Simulation summary

Compound	Space group	Functional	Result
rhombohedral CaPtAl4Ge2	R-3m	r²SCAN	colour CIELAB (L*) 70; colour CIELAB (a*) -1; colour CIELAB (b*) -5; colour CIELAB (C*) 5
monoclinic copper(II) hydrogen sulfate	P21/c	r²SCAN+U	energy above hull 0.0 meV/atom; density 2.88 g/cm³
monoclinic Tl3AcPu2Se6	C2/m	r²SCAN+rVV10	net magnetic moment 0.00 μB/atom
orthorhombic Ag2BiAsS4	Imma	r²SCAN	mean Bader charge (Ag) 0.50 e; mean Bader charge (Bi) 1.34 e; mean Bader charge (As) 0.86 e; mean Bader charge (S) -0.80 e
monoclinic Sc4Co2In5	P2/m	r²SCAN	field gradient Vzz (Co) -3.45 ×10²¹ V/m²; field gradient's asymmetry (Co) 0.41; quadrupole coupling size (Co) 35.0 MHz; highest NQR line (Co) 7.38 MHz
AgV2F12	P-1	r²SCAN+rVV10	elastic constant (C24) 3.7 GPa; elastic constant (C25) -2.0 GPa; elastic constant (C26) 5.0 GPa; elastic constant (C34) 3.0 GPa; elastic constant (C35) -0.3 GPa; elastic constant (C36) -4.2 GPa
monoclinic Y4Rh2InGe4	C2/m	r²SCAN	states at the Fermi level per eV per atom of its element (Y 4d) 0.65; states at the Fermi level per eV per atom of its element (Rh 4d) 0.76; states at the Fermi level per eV per atom of its element (In 5s) 0.019; states at the Fermi level per eV per atom of its element (In 5p) 0.30; states at the Fermi level per eV per atom of its element (Ge 4s) 0.020; states at the Fermi level per eV per atom of its element (Ge 4p) 0.30
cubic Ti2TcRu	Fm-3m	r²SCAN	states at the Fermi level 0.66 per eV per atom